First-principles data

* polar orthorhombic (Pca21) HfO2 with Sn on 6.25% of the cation sites, (001) film, -2% biaxial strain, Hf30Sn2O64 SQS cell, single domain, axis 1 = long axis, axis 3 ∥ P (fluorite reference): LDA (remark: not checked against measurements) elastic modulus C11 483 GPa, elastic modulus C22 424 GPa, elastic modulus C33 436 GPa, elastic modulus C23 161 GPa, elastic modulus C13 155 GPa, elastic modulus C12 216 GPa
* wurtzite GaN with Gd on 8.33% of the cation sites, (0001) film at +3% biaxial strain, one quasi-random Ga44Gd4N48 cell, single domain: LDA (remark: not checked against measurements) elastic modulus C11 279 GPa, elastic modulus C12 98 GPa, elastic modulus C13 96 GPa, elastic modulus C33 294 GPa, elastic modulus C44 91 GPa
* wurtzite GaN with Zn on 25% of the cation sites and W on 8.33% of the cation sites, stress-free, one quasi-random Ga32Zn12W4N48 cell, single domain: r2SCAN+rVV10 (remark: not checked against measurements; the gap is narrow, which makes responses unsure) elastic modulus C11 290 GPa, elastic modulus C12 121 GPa, elastic modulus C13 97 GPa, elastic modulus C33 319 GPa, elastic modulus C44 75 GPa
* polar orthorhombic (Pca21) HfO2 with Mg on 3.12% of the cation sites and compensating vacancies on 1.56% of the O sites, (111) film at -3% biaxial strain, one quasi-random Hf31MgO63 cell, single domain, axis 1 the long one and 3 along the polarization as counted from fluorite: r2SCAN+rVV10 (remark: not checked against measurements) elastic modulus C11 459 GPa, elastic modulus C22 428 GPa, elastic modulus C33 407 GPa, elastic modulus C23 147 GPa, elastic modulus C13 151 GPa, elastic modulus C12 194 GPa